Computed values

* TiO2-II (space group Pbcn), point defect In_Ti, 1 out of 16: TM (remark: doubtful: the moment doesn't fit the electron count, so bands are partly filled on this k-mesh) net spin moment of the cell 0.862 μB, largest spin moment on one atom 0.064 μB
* Sc4Se3STe2 (space group Cm): LDA (remark: doubtful: it includes the strain energy of another functional's geometry) energy of formation -1.63 eV per atom
* Cu2B2SSe3 (space group C2), Te substituting for S, 1 in 4: mBEEF calculated widest gap near the Fermi level 1.855 eV, calculated gap between filled and empty levels 1.855 eV
* VPd3Cu2, thin (101)-oriented layer, thickness ≈ 13 Å, indexed as {301} in the underlying tetragonal cell, Zn substituted for the outermost Cu: PBEsol calculated band gap 0.00 eV
* tetragonal CrAu6In (space group P4/mmm), point defect Co_Cr, 1 out of 4: PBEsol+DMFT (remark: not the ground state) largest lasting moment of a d shell in the paramagnet 4.520 μB, largest instantaneous moment of a d shell 4.577 μB
* (100)-oriented tetragonal MoNi4 surface (space group I4/m), 8.5 Å slab: LDA density of states within about 0.2 eV of the Fermi level 1.054 states/eV per atom
* (001)-oriented tetragonal Zr8Au surface (space group I4/mmm), 4.2 Å slab: HSE06 calculated band gap 0.00 eV
* Cd3ZnS3Te (space group P1), In substituting for Cd (site 2 of 6), 1 in 12: PET-OMat-S (machine-learned potential) substitution energy 0.44 eV
* monoclinic Nb2RhS6 (space group C2/m), freestanding sheet, 2-layer-thick film: LDA (remark: doubtful) work function 6.15 eV
* (100)-oriented orthorhombic AgInS2 surface (space group Pmn21), 6.2 Å slab: BEEF-vdW ionization potential 6.03 eV
* (10-10)-oriented rhombohedral Cd2HgO3 surface (space group R-3m), 5.9 Å slab: HSE06 electron affinity 4.64 eV
* monoclinic Al6P3AsSb2 (space group Pm), neutral point defect V_Sb (site 2 of 2), 24-atom host supercell: mBEEF net spin moment of the cell 1 μB, largest spin moment on one atom 0.060 μB